Simulation summary

DFT-HSE06 predicts that SnCo₆TeSe [#107] (ferromagnetic) has a theoretical VBM–CBM gap of 0.00 eV.
r2SCAN+D3(BJ)+SOC gives C₄H₉NO₂Se [#2] ([010] axis strained uniaxially by +1%) a theoretical VBM–CBM gap of 4.26 eV.